Computed values

clean Si0.5Ge0.5(001)-2×1, band of the Si-H stretch of SiH bonded to two Ge and Si (one mode per cell) at the reacting site after the step Si2H6(g) → Si2H5* + H* (at the two atoms of one dimer (bare Si and bare Si)), 2.5 nm² cell by rev-vdW-DF2 (remark: the product may have lower forms) -> ⟨d⟩ of the stretching bonds 1.507 Å
clean (111) surface of rhodium, band of the antisymmetric Rh-N stretch of N bonded to two C and two Rh (mixed with the skeletal bend at N bonded to two C and two Rh; one mode per cell) at the reacting site after the step SiMe3(NMe2) → SiMe3* + NMe2*, simulation cell of 1.0 nm² by rev-vdW-DF2 (remark: the product may have lower forms) -> ⟨d⟩ of the stretching bonds 2.102 Å
OH-terminated α-Al2O3(0001) with 15.3 bridging OH nm⁻², band of the Ru-C stretch of C bonded to O and Ru (mixed with the skeletal bend at C bonded to O and Ru; skeletal bend at Ru bonded to six C and O; one mode per cell) at the reacting site after the step Ru(chd)(CO)3 → Ru(chd)(CO)2* + CO (chd = 1,3-cyclohexadiene), simulation cell of 1.4 nm² by r2SCAN+rVV10 (remark: the product may have lower forms) -> ⟨d⟩ of the stretching bonds 1.868 Å, longitudinal interatomic force constant (Cartesian IFC) of the bond 12.5 eV/Å², proportion of the band due to the named motion 28 %
amorphous SiO2 with a surface OH density of 4.1 nm⁻², band of the Hf-O stretch of OH bonded to Hf (the lower in wavenumber of 2 such; one mode per cell) at the reacting site before the step O-H* + O-Hf(OH)3* → (O)2Hf(OH)2* + H2O (earlier: HfCl4 binds at O-H and loses Cl as HCl, then H2O replaces the grafted group's Cl with OH, releasing HCl (three times)), simulation cell of 1.5 nm² by DFT (PBEsol) (remark: one small patch, and a learned potential made the glass) -> ⟨d⟩ of the stretching bonds 2.007 Å